First-principles data

Zr2TaSi6 [C222] by DFT-HSE06 (remark: doubtful: it includes the strain energy of another functional's geometry) → enthalpy of formation -0.56 eV/atom
VZn5 [P2/m], keeping the ZrZn5 lattice by DFT-PBEsol → density of electronic states g(E) within roughly 0.2 eV on either side of the Fermi level 0.458 states/eV per atom